| Compound | Symmetry | expt. | Theory | Electronic density of states near the Fermi level (within about 0.2 eV) [states/eV per atom] | Electron spin polarization in an energy window around EF [%] | Highest spin magnetic moment among all atomic sites [Bohr magnetons] |
|---|---|---|---|---|---|---|
| ScMnO3 | P63/mmc | ScMnO3 (hexagonal YMnO3 type, P63cm): ordered moment 4 μB (for Mn, approximate, neutron diffraction) | r²SCAN | 0.099 | 97.16 | 3.711 |